DFT results

Crystal; Case; Theory; Remark; Average ICOHP of the F-Mg bonds for added F coordinated to 2 Mg [eV]; Average F–Mg ICOBI of added F atoms coordinated to 2 Mg
fluorinated MgO(111), 13.1/nm² bridging F, 6.6/nm² adsorbed HF; 0.92 nm² cell; r2SCAN+rVV10; "a rebuilt layer, which a real surface needn't reach; from a provisional projection"; -1.46; 0.13